Computed values

HSE06 run on wurtzite MgTe (space group P6_3mc, hexagonal) finished: theoretical minimum direct band gap = 3.36 eV; vs measured: band gap 3.49 eV (β, wurtzite, direct)
HSE06 run on ordered Mg0.6Hg0.4Te (space group I-4m2, tetragonal) finished: theoretical minimum direct band gap = 1.45 eV
HSE06 run on CaHgO2 (space group R-3m) finished: theoretical minimum direct band gap = 4.21 eV, theoretical band gap with SOC = 3.70 eV
HSE06 run on TiBa4As4 (space group P-43n, cubic) finished: theoretical minimum direct band gap = 1.62 eV, theoretical band gap with SOC = 1.55 eV